Simulation summary

- MoUB2 [#62]: DFT (r2SCAN) energy of formation -0.38 eV per atom
- InCdPd4Na2 [#123]: DFT (r2SCAN) energy of formation -0.34 eV per atom
- TlPbPS4 [Pnma]: r2SCAN+rVV10 energy of formation -0.55 eV per atom
- Na3LuF6 [R3]: DFT (r2SCAN) energy of formation -3.52 eV per atom
- KRbTe [#129]: r2SCAN+rVV10 energy of formation -1.19 eV per atom
- CuNa2SbS4 [#121]: DFT (r2SCAN) energy of formation -0.63 eV per atom
- Mg4SrGe [#63]: DFT (r2SCAN) energy of formation -0.27 eV per atom
- Sc2NS [#166]: DFT-PBEsol energy of formation -2.02 eV per atom
- Na2Te2 [Pbam]: r2SCAN+rVV10 energy of formation -0.81 eV per atom [lab value: NaTe (phase not stated): formation enthalpy -41.4 kcal/mol, or -0.898 eV/atom (298 K)]
- Cs3NO3I2 [#11]: r2SCAN+rVV10 energy of formation -1.40 eV per atom
- hexagonal pentamolybdenum trisilicide: DFT (r2SCAN) energy of formation -0.30 eV per atom [lab value: Mo5Si3 (I4/mcm): formation enthalpy -285 kJ/mol (298 K)]
- BaCsH3 [#127]: r2SCAN+rVV10 energy of formation -0.42 eV per atom